compound & system & method & remark & mean ICOHP per N-W bond, added N with 3 W neighbors [eV] & average N–W ICOBI of added N atoms coordinated to 3 W \\
\hline
W(110) slab, initially bare, with N surface coverage of 1.2 atoms per square nanometre & cell area 0.85 nm² & r²SCAN+rVV10 & from a provisional projection & -5.48 & 0.77 \\